Simulation summary

Within r²SCAN+rVV10, Br6 Gd1 K1 Na2 [P21, #4] is found to have a ΔH_f of -1.96 eV per atom.
Within r²SCAN+rVV10, RaSr2I6 [P-31m] is found to have a V/N of 49.9 Å^3/atom.